Calculated properties

Q: What does r2SCAN on HSE06 geometries give for Au_{Ga} in GaP (gallium phosphide) (charge -1, spin 1/2, about Cs symmetry, nucleus: Au with 4 P at 2.40 to 2.42 Å, part of the defect, 2.42 Å from the atom with the most spin)?
A: The local spin population from Voronoi analysis is 0.213 electrons.

Q: What does TASK on r2SCAN geometries give for GaP (F-43m) at a substitutional Si doping level of 7.7×10²⁰ cm⁻³ (Ga-site dopant fraction x = 3.12%) (regularly spaced neutral dopants, constrained to the pristine r2SCAN cell, no SO coupling) (remark: the same calculation in HSE06 missed its lab check)?
A: The theoretical bandgap shift of the undoped host with the same number of added electrons and a uniform compensating background is -0.023 eV.

Q: What does PBE0-D3(BJ)/SMD//B3LYP-D4 give for H3PO4-mediated hydrolytic Ge–Ge scission of Ge(OH)3-GeH3, a cluster model for germanium, in water (3 added explicit waters, c(etchant) = 1 mol/L, associative path instead of the lowest path located) (remark: this method missed its lab check; ωB97M-V's barriers for Ge and SiGe are far above those from measured etch rates)?
A: The Gibbs free energy barrier at 25 °C (largest rise from the reactants or any preceding minimum) is 161.2 kJ mol⁻¹.

Task: estimate the B3LYP-D4/C-PCM result for the fourth transition state in the aqueous cleavage of the B-N bond of B(NH2)2-NHB(NH2)2 (a cluster model of boron nitride) by acid hydrolysis with H3O⁺ (3 further explicit waters, etchant at 1 mol/L, associative path; at this point: H transfer).
Answer: d(B–N) for the bond to the leaving group 1.552 Å and imaginary frequency magnitude 688 1/cm

Q: What does ωB97X-D3(BJ) give for the gas-phase oxidative addition Ru(chd)(CO)2 + GeH4 → RuH(GeH3)(chd)(CO)2 (chd: 1,3-cyclohexadiene)?
A: The first reactant's Hirshfeld charge on ruthenium is 0.30 e, the separation between the Ge and H atoms of the second reactant's reacting bond is 1.53 Å, the Ge–H Mayer bond order in the second reactant (reacting bond) is 0.96 and the Hirshfeld partial charge on the Ge atom of the second reactant is 0.24 e.

Q: What does RPBE ΔSCF on r2SCAN+rVV10 geometries give for a Si atom (in ClSi; bonded to Cl, and to 3 Pd of the surface) of reacted Si2Cl6 (split into Cl3Si (on Pd), 2 × Cl (on Pd) and ClSi (on Pd)) on bare Pd(111) (coverage 0.95 per nm²) (remark: not checked against measurements; other products may be lower)?
A: The EB(Si 2p3/2) + Φ(adsorbate-free surface) − EB(Si 2p3/2, Si bonded to 3 Cl and Si in Si2Cl6 gas) is -3.86 eV.

Q: What does r2SCAN meta-GGA give for Lu2Ni2In (Cmmm) (cell chosen so that a < b)?
A: The lattice parameter a is 3.820 Å, the b lattice parameter is 13.9643 Å and the lattice constant c is 3.5704 Å.

Task: estimate the r2SCAN+rVV10 result for the reaction InCH3(g) → InCH3* (adsorption of a growth species) on H-terminated AlN(0001) (fractional H surface coverage 0.75, slab supercell with 1.00 nm² surface area per side) (remark: not checked against measurements).
Answer: ΔE_ads (negative when energetically favorable) -2.74 eV

Q: What does r2SCAN+rVV10 give for Pca2₁ Hf0.5Zr0.5O2 with Ba on 6.25% and Nb on 12.5% of the cation sites (cell and ions relaxed to zero stress, single Hf13Zr13Nb4Ba2O64 SQS cell)?
A: The εr^S (static, mean) is 26.6, the εaa(0) at fixed strain, a being the long axis is 23.5, the constant-strain static dielectric constant, b-axis component is 28.9 and the static dielectric tensor component ε33 at fixed strain, with 3 along the polar axis c is 27.3.

Q: What does HSE06 hybrid DFT give for Ir on Ti's site in tetragonal SrTiO3 (I4/mcm) (net spin 2 μB at charge +1 and 1 μB at charge 0) (remark: depends on the cell's size; may include a distortion of the host itself; such energies were too low in their lab check)?
A: The vertical emission energy for radiative electron capture at charge state +1 is 0.83 eV, the Franck-Condon photoionization energy for electron release from charge 0 is 2.59 eV, the vertical emission energy for radiative capture of a hole by the defect in charge state 0 is 0.77 eV and the vertical hole photoionization energy of the defect in charge state +1 is 2.53 eV.

Q: What does r2SCAN molecular dynamics give for the Al primary knock-on atom (PKA) in Al2O3 (alumina) (corundum-type, 6-fold O coordination, 190-atom cell, T = 0 K, single 56.3 eV recoil event along [1 -0.81 -0.19 -0.49], 39° from the vector to a bonded neighbor, aimed to pass 0.7 Å from the Al atom 3.1 Å ahead) (remark: there may be one vacancy fewer)?
A: The residual Al vacancy count is 2 and the residual O vacancy count is 0.00.

Task: estimate the PBEsol on r2SCAN geometries result for Ir dissolved in NiSi2 (nickel disilicide) (Fm-3m) (rich limits from the elemental reference phases or the onset of spontaneous vacancy formation, neglecting secondary compound phases) (remark: not checked against measurements).
Answer: activation energy for interstitial diffusion at equilibrium under Ni-rich conditions, referenced to the most stable site 4.56 eV and activation energy for interstitial diffusion at equilibrium under Si-rich conditions, referenced to the most stable site 5.26 eV

Q: What does r2SCAN meta-GGA give for an In atom (bonded to 6 O at 2.16 to 2.29 Å) in amorphous In-Ga-Zn oxide (In:Ga:Zn = 3:2:1) (defect-free, quenched sample 3) (remark: such values missed their lab check, which had only other elements; a learned potential made the glass)?
A: The C_Q(¹¹⁵In) is -162 MHz and the quadrupolar asymmetry parameter ηQ is 0.29.

Task: estimate the LAK on r2SCAN geometries result for an O atom (neighbours Ga at 1.83 Å (which has 3 O), Ga at 1.91 Å (5 O), Zn at 1.98 Å (4 O); 2.83 Å from the defect) at an O vacancy (charge +1; the missing O was bonded to 3 Ga and 1 Zn; nearest metals Ga at 1.7 Å, Ga at 1.9 Å, Ga at 2.3 Å, Zn at 2.4 Å and Ga at 3.1 Å) in Ga-Zn-O in the amorphous phase (Ga:Zn at. ratio 1:2) (remark: not checked against measurements; a learned potential made the glass; this form is never the stable one in HSE06).
Answer: isotropic component of the ¹⁷O hyperfine tensor -48.1 MHz, principal ¹⁷O hyperfine coupling constant of smallest magnitude -38.1 MHz, principal ¹⁷O HFCC (middle in magnitude) -38.6 MHz and ¹⁷O hyperfine tensor eigenvalue of greatest magnitude -67.7 MHz

Q: What does harmonic transition-state theory on RPBE//rev-vdW-DF2 give for the reaction HfI4* + Si* → HfI3* + SiI* on Si-terminated HfSi(210) (axes b < c < a)?
A: The log₁₀(k1/s⁻¹), forward step, per site with θ = 1 for each adsorbed reactant, T = 200 °C is 4.8, the log₁₀(k1/s⁻¹), forward step, per site with θ = 1 for each adsorbed reactant, T = 300 °C is 6.1, the log₁₀(k1/s⁻¹), forward step, per site with θ = 1 for each adsorbed reactant, T = 400 °C is 7.0 and the log10 kb (s⁻¹ per site, unit coverages) at 300 °C is 8.3.

Task: estimate the r2SCAN meta-GGA result for a (100)-oriented surface of NiGa (Pm-3m) (Ni atom 1.44 Å below the topmost atom on the Ga-terminated face of a relaxed 17.3 Å thick (1×1) slab, opposite face Ni-terminated, cleaved between planes 1.44 Å apart) (remark: r2SCAN probably overstates the clean faces' magnetism).
Answer: z − z_bulk (z along the outward surface normal) 0.02 Å, displacement parallel to the surface from the ideal bulk site 0.00 Å, QTAIM atomic charge -0.37 e and d_min(Ni-Ga) 2.494 Å

Q: What does HSE06 hybrid DFT give for Ca_{Sn} in rutile tin dioxide (lowest formation energy configuration for each q) (remark: the supercell may bias an open shell's anisotropy; not checked against measurements)?
A: The lowest principal value of the force dipole tensor at defect charge q = -1, Fermi level at the top of the valence band (positive when it dilates the crystal) is 15.3 eV, the P2 (principal elastic dipole components ordered P1 ≤ P2 ≤ P3, positive = expansive), q = -1, EF = E_VBM is 15.6 eV and the elastic dipole tensor, max. principal value (q = -1, EF at VBM, > 0 for expansion) is 18.3 eV.

Task: estimate the rev-vdW-DF2//r2SCAN+rVV10 result for the reaction N(surface) + 3/2 F2(g) → 3 F(surface) + 1/2 N2(g) on GaN(10-10):F,H (one F per top Ga, one H per top N) with 6.1 N nm⁻² each swapped for 3 F (lateral cell area of 0.99 nm²) (remark: not checked against measurements).
Answer: average reaction energy from zero to this coverage -8.83 eV

Q: What does transition-state theory with Eckart tunneling on PBE0-D3(BJ)//ωB97X-D3(BJ) give for the gas-phase protolysis Ru(Me-amd)2(CO)2 + CH3OH → Ru(Me-amd)(CH3O)(CO)2 + HMe-amd (HMe-amd: N,N'-dimethylacetamidine, Me-amd: N,N'-dimethylacetamidinate) (remark: the same calculation in ωB97M-V missed its lab check on rates)?
A: The log10 k_HPL at 100 °C (k in cm³/molecule/s) is -23.1, the log10 k_HPL at 200 °C (k in cm³/molecule/s) is -19.7, the log10 k_HPL at 300 °C (k in cm³/molecule/s) is -18.3 and the log10 k_HPL at 400 °C (k in cm³/molecule/s) is -17.7.

Task: estimate the RPBE//rev-vdW-DF2 result for Al(CH3)2F* → Al(CH3)F* + CH3* on aluminum-terminated D0₂₃-phase ZrAl3(110).
Answer: activation energy from the adsorbed reactant 0.00 eV and ETS relative to the gas-phase reactant -0.78 eV

Task: estimate the PBEsol ΔSCF on r2SCAN geometries result for a Ti atom (bonded to 1 O at 2.01 Å and 6 N at 2.17 to 2.24 Å; bonded to the added O; 2.5 Å into the electrode from the electrode's outer plane that the polarization points away from) at interstitial O (2.6 Å into the electrode from the electrode's outer plane that the polarization points towards) in a stack of o-phase Hf0.5Zr0.5O2 MIM stack with TiN(111) as both electrodes (remark: atoms' shifts narrowly missed their lab check; one small model of the interface; a lower structure may be missing; the stack's own moments are left out).
Answer: Ti 2p3/2 core-electron binding energy (CEBE) from the Fermi level, with one-line calibration to experiment 455.93 eV, Ti 2p BE shift vs. the mean BE inside the defect-free electrode 0.37 eV, Ti 2p core-level shift in the initial-state approximation, relative to the average for atoms inside the electrode in the absence of the defect 0.38 eV and screening term of ΔBE(Ti 2p) vs. avg. BE inside the electrode without the defect -0.01 eV

Task: estimate the HSE06 hybrid DFT result for an O vacancy with added H and F near the interface of monoclinic HfO2(001) on amorphous SiO2 (0.2 Å into the monoclinic HfO2 from interface 1) (remark: one site in one model).
Answer: integrated spin density in charge state +1 1 μ_B and highest Hirshfeld atomic spin density, on Si, q = +1 0.61 μ_B

Q: What does r2SCAN meta-GGA give for an O atom (bonded to 3 In; 3.21 Å from the defect) at an O vacancy with one H 3.3 Å away (charge -1; as H on metal; the missing O was bonded to 3 In; the metals nearest to the vacant site are In at 1.4 Å, In at 1.9 Å, In at 2.3 Å, In at 3.1 Å and In at 3.8 Å) in amorphous form of In2O3 (remark: such values missed their lab check; a learned potential made the glass; metals trap two of the electrons, and in HSE06 such forms are almost never as stable as charge +1)?
A: The C_Q(¹⁷O) is 4.62 MHz and the quadrupolar asymmetry parameter ηQ is 0.79.

Q: What does PBEsol on HSE06 geometries give for F on O's site next to Y on Hf's site in monoclinic HfO2 (P21/c) (charge +1, spin 1/2, on the O site with 3 Hf at a mean 2.08 Å, about C1 symmetry, nucleus: Hf with 7 O at 2.04 to 2.25 Å, 3.49 Å from the atom with the most spin) (remark: the isotropic part lacks core polarization)?
A: The ¹⁷⁷Hf Fermi contact hyperfine interaction is -5.22 MHz and the ¹⁷⁷Hf dipolar HFC A_dip (A∥ = A_iso + 2A_dip) is 0.09 MHz.

Q: What does HSE06 hybrid DFT give for Al_{Si}–Sc_{Si} in 4H-silicon carbide (P63mc) (4H polytype, charge -1, spin 1/2, on the hexagonal site of Si and the quasi-cubic site of Si, about Cs symmetry, nucleus: Si with 4 C at 1.83 to 1.88 Å, 1.83 Å from the atom with the most spin, mean of 2 alike) (remark: the isotropic part lacks core polarization)?
A: The eigenvalue of A(²⁹Si) closest to zero is 29.2 MHz, the ²⁹Si hyperfine parameter A2 (principal values ordered by magnitude) is 29.5 MHz and the ²⁹Si A-tensor eigenvalue of greatest magnitude is 30.7 MHz.

Q: What does r2SCAN meta-GGA give for N on O's site near the interface of amorphous Al2O3 on amorphous InGa3Zn2O8 (2.5 Å into the amorphous InGa3Zn2O8 from interface 1, at a site bonded to 2 Ga + 2 Zn) (remark: one site in one model; shallow levels aren't counted; includes a wider rearrangement of the stack; a more oxidized form may be more stable)?
A: The energetically favored charge state with the Fermi level at the top of the valence band of amorphous InGa3Zn2O8 is 5 e and the q at EF = E_CBM of amorphous InGa3Zn2O8 is -1 e.

Q: What does r2SCAN on r2SCAN+rVV10 geometries give for a (0001)-cut slab of B4 (wurtzite, P63mc) GaN with 7 cationic layers and vacuum on both sides (2 × 2, OH⁻ and H⁺ adsorbed on the positive and negative faces respectively, 3 of each per cell, 1 Al for Ga per 35 Å² cell in the outermost cation layer on the negative side) (remark: not checked against measurements)?
A: The solution energy (taking up wurtzite AlN and giving off wurtzite GaN) is 0.020 eV per Al.

Q: What does DFT (PBEsol) give for Ge at the (11-23)[1-100] symmetric tilt grain boundary in hcp Ru (one solute atom per 0.83 nm²) (remark: the same calculation in r2SCAN missed its lab check)?
A: The min E_seg vs. substitutional solute in bulk Ru (E_seg < 0: segregation favored) is -1.10 eV.

Q: What does HSE06 on r2SCAN geometries give for a Ga atom (bonded to 3 O; to 4 O without the defect; 2.41 Å from the defect) at an O vacancy holding one H (charge +1; as H on metal; the missing O was bonded to 2 Ga and 1 Zn; nearest metals Ga at 1.7 Å, Zn at 2.1 Å, Ga at 2.4 Å, Zn at 3.5 Å and Zn at 3.6 Å) in amorphous 1:1:2 indium-gallium-zinc oxide (remark: such values missed their lab check; a learned potential made the glass)?
A: The nuclear quadrupole coupling constant C_Q of ⁷¹Ga is 62.2 MHz.

Q: What does r2SCAN+rVV10 give for the band of the Mo-O stretch of O bonded to Mo and Si (mixed with the Si-O stretch of O bonded to Mo and Si; one mode per cell) at the reacting site before the step O-MoCl4* + SiH4 → O-MoHCl3* + SiH3Cl (earlier: MoCl5 binds at O-H and loses Cl as HCl) on α-cristobalite SiO2(101) with 4.9 single silanols per nm² (1.6 nm² cell) (remark: such values missed their lab check in r2SCAN+rVV10)?
A: The ν̃_harm is 958 1/cm.

Task: estimate the ωB97X-D3(BJ) result for gaseous S(OEt)2 (name: diethoxosulfur).
Answer: center–ligand internuclear distance R(S–O) 1.628 Å and ∠O–S–O 103 °

Q: What does LAK on r2SCAN geometries give for Zn2SnO4 (P4122) doped with Ga on 3.12% of the Zn sites (7.7×10²⁰ cm⁻³) (charge-neutral periodic doping, site bonded to 6 oxygen atoms, cell fixed to the undoped r2SCAN lattice, dopant site symmetry 2, no spin-orbit interaction) (remark: not checked against measurements; another form is close in energy, and other methods may prefer it)?
A: The electron Fermi energy referenced to the conduction band edge is 0.946 eV.